{"compound": "monoclinic zirconium(IV) oxide", "system": "hafnium atom occupying a zirconium lattice site neighboring a lanthanum atom occupying a zirconium lattice site, charge 0, spin 1/2, about C1 symmetry, nucleus: Zr with 7 O at 2.04 to 2.25 Å, 3.19 Å from the atom with the most spin", "method": "r2SCAN on HSE06 geometries", "remark": "a lower, rearranged state exists; the isotropic part is numerically unsure by about 3 MHz; the isotropic part lacks core polarization; in a test radical the isotropic part was over 25% off the all-electron value", "⁹¹Zr Fermi contact term A_iso [MHz]": 4.49}